Computed values

At the r2SCAN level, the (111) cubic Mn surface in Fm3̄m (14.0 Å thick film) (remark: doubtful) shows a density of states within about 0.2 eV of the Fermi energy of 1.117 states/eV per atom.
According to optB88-vdW, a free-standing 2D crystal of monoclinic S5 Ta3 Te1 in Cm (2 layers thick) (remark: doubtful) has a density of states within about 0.2 eV of the Fermi energy of 0.337 states/eV per atom.
At the PBEsol level, trigonal Al1 In2 N1 Sb2 in P3m1 shows a density of states within about 0.2 eV of the Fermi energy of 0.216 states/eV per atom.
At the LDA level, the (100) tetragonal Cu2 Pt1 surface in I4/mmm (6.9 Å thick film) shows a density of states within about 0.2 eV of the Fermi energy of 0.506 states/eV per atom.
According to LDA, the (0001) 4H-Ag surface (7.0 Å thick film) (remark: doubtful: the k-mesh, or the interpolation on it, may be too coarse) has a density of states within about 0.2 eV of the Fermi energy of 0.308 states/eV per atom.
According to PBEsol, the (0001) corundum-type Ti₂O₃ surface in R3̄c (9.3 Å thick film) has a density of states within about 0.2 eV of the Fermi energy of 1.012 states/eV per atom.
According to revPBE, WP in P-6m2 has a density of states within about 0.2 eV of the Fermi energy of 0.372 states/eV per atom and an average Fermi velocity of 6.968 10⁵ m/s.
At the r2SCAN level, the (11-20) surface of θ-TaN in P-6m2 (7.4 Å film) shows a density of states within about 0.2 eV of the Fermi energy of 0.487 states/eV per atom.
According to PBEsol, NaCl-type ScS has a density of states within about 0.2 eV of the Fermi energy of 0.507 states/eV per atom and an average Fermi velocity of 7.512 10⁵ m/s.
At the PBEsol level, the (100) surface of HfTiGe2Si2 in C2 (6.6 Å film) shows a density of states within about 0.2 eV of the Fermi energy of 0.592 states/eV per atom.
At the LDA level, trigonal As2 C2 Te1 in P3̄m1 shows a density of states within about 0.2 eV of the Fermi energy of 0.229 states/eV per atom.
According to PBEsol, fcc Cu has a density of states within about 0.2 eV of the Fermi energy of 0.298 states/eV per atom and an average Fermi velocity of 10.87 10⁵ m/s.
According to PBE, the (001) monoclinic Ag2 Ni3 Sn2 surface in C2/m (10.2 Å thick film) has a density of states within about 0.2 eV of the Fermi energy of 0.679 states/eV per atom.
According to LDA, the (101̄0) trigonal Co1 Ni2 Si6 surface in P3̄m1 (6.6 Å thick film) has a density of states within about 0.2 eV of the Fermi energy of 0.535 states/eV per atom.
At the PBEsol level, cubic ZrC shows a density of states within about 0.2 eV of the Fermi energy of 0.156 states/eV per atom and an average Fermi velocity of 5.574 10⁵ m/s.
According to PBEsol, the (110) tetragonal C2 V1 Zr1 surface in P4/mmm (6.7 Å thick film) has a density of states within about 0.2 eV of the Fermi energy of 0.360 states/eV per atom.
At the BLYP level, TiSi2-type TiGe₂ shows a density of states within about 0.2 eV of the Fermi energy of 0.355 states/eV per atom.
According to PBEsol, the (110) surface of CoFe3 in P4/mmm (7.9 Å film) has a density of states within about 0.2 eV of the Fermi energy of 0.806 states/eV per atom, a spin polarization near E_F of -38.51 % and a max. atomic spin moment m_s of 2.697 μ_B.
According to LDA, the (001) FeB-type TiSi surface (12.3 Å thick film) has a density of states within about 0.2 eV of the Fermi energy of 0.769 states/eV per atom.
At the PBEsol level, the (100) tetragonal Co1 Hf1 Ni1 Si2 surface in I4̄m2 (7.4 Å thick film) (remark: doubtful: the cells may be in different spin or electronic states, so their differences needn't come from the stated change) shows a density of states within about 0.2 eV of the Fermi energy of 0.764 states/eV per atom.
At the LDA level, the (112̄0) hexagonal Pb1 Sb2 Sn1 surface in P6̄m2 (5.1 Å thick film) (remark: doubtful) shows a density of states within about 0.2 eV of the Fermi energy of 0.619 states/eV per atom.
At the PBEsol level, a (100) thin film of Co2 Ru1 (t_film ≈ 9 Å, surface ∥ parent {10-12}_hex) shows a density of states within about 0.2 eV of the Fermi energy of 1.272 states/eV per atom, a spin polarization near E_F of -12.02 % and a max. atomic spin moment m_s of 1.730 μ_B.
At the PW91 level, the (001) surface of NiAl in Pmmn (5.1 Å film) shows a density of states within about 0.2 eV of the Fermi energy of 0.563 states/eV per atom.
At the PBEsol level, the (001) surface of NiCu2 in I4/mmm (5.3 Å film) (remark: doubtful) shows a density of states within about 0.2 eV of the Fermi energy of 0.765 states/eV per atom.